{"formula": "YPdSi3", "sg": "I4mm", "xc": "r²SCAN", "mean interband ε2 from 800 to 2500 nm": 33}
{"formula": "terbium palladium silicide TbPd2Si", "sg": "Pnma", "xc": "r²SCAN", "mean interband ε2 from 800 to 2500 nm": 32}
{"formula": "Ti3Mn2Al", "sg": "P4/mmm", "xc": "r²SCAN", "mean interband ε2 from 800 to 2500 nm": 26}
{"formula": "WMo2Cr3 intermetallic", "sg": "Cmmm", "xc": "r²SCAN", "mean interband ε2 from 800 to 2500 nm": 35}
{"formula": "ZrPt4", "sg": "Imma", "xc": "r²SCAN", "mean interband ε2 from 800 to 2500 nm": 41}
{"formula": "TaNiRh", "sg": "P63/mmc", "xc": "r²SCAN", "mean interband ε2 from 800 to 2500 nm": 45}
{"formula": "lanthanum copper silicide La3Cu4Si4", "sg": "Immm", "xc": "r²SCAN", "mean interband ε2 from 800 to 2500 nm": 28}
{"formula": "ScAu2", "sg": "I4/mmm", "xc": "r²SCAN", "mean interband ε2 from 800 to 2500 nm": 9.3}
{"formula": "Ni6AgAl intermetallic", "sg": "P4/mmm", "xc": "r²SCAN", "mean interband ε2 from 800 to 2500 nm": 48}
{"formula": "Ni2TiGa", "sg": "P63/mmc", "xc": "r²SCAN", "mean interband ε2 from 800 to 2500 nm": 21}
{"formula": "Y2AuAl8", "sg": "P4/mmm", "xc": "r²SCAN", "mean interband ε2 from 800 to 2500 nm": 30}
{"formula": "Mg2RhIr2Zn5 intermetallic", "sg": "P4/mbm", "xc": "r²SCAN", "mean interband ε2 from 800 to 2500 nm": 30}
{"formula": "Li3Au5 intermetallic", "sg": "Cmmm", "xc": "r²SCAN", "mean interband ε2 from 800 to 2500 nm": 49}
{"formula": "Sr3Ga5 intermetallic", "sg": "Cmcm", "xc": "r²SCAN", "mean interband ε2 from 800 to 2500 nm": 22}
{"formula": "Y4NiTe2Se", "sg": "P2/m", "xc": "r2SCAN+rVV10", "mean interband ε2 from 800 to 2500 nm": 16}
{"formula": "Pt7Ag3 intermetallic", "sg": "Amm2", "xc": "r²SCAN", "mean interband ε2 from 800 to 2500 nm": 71}